Crystal	Space group	Theory	Result
rhombohedral MgCr4S8	R-3m	r2SCAN	ωp 1.33 eV; root-mean-square Fermi velocity 1.97 ×10⁵ m/s; figure of merit ρ0λ 58.4 ×10⁻¹⁶ Ω m²; minimum plasma energy ħω_p 1.08 eV; largest intraband plasma frequency 1.44 eV; resistivity scaling figure of merit ρλ for the best axis 50.6 ×10⁻¹⁶ Ω m²
tetragonal Y4AuZn3	P4/mmm	r2SCAN	width of the hyperbolic region 0.00 eV; average imaginary part of the interband relative permittivity (800–2500 nm) 26
orthorhombic Hf2ZrIr3	Cmmm	r2SCAN	D(EF) 0.64 per eV per atom
HfTaCAs	P63mc	r2SCAN	unscreened Drude plasma energy 2.92 eV; lowest unscreened intraband plasma energy over electric-field directions 2.71 eV; lowest volume plasmon energy Ep 21.22 eV; Q_LSP (−ε′/ε″) at 633 nm 0.02; solar absorptivity of the opaque material 46 %; daylight transmittance of a 10 nm film 29 %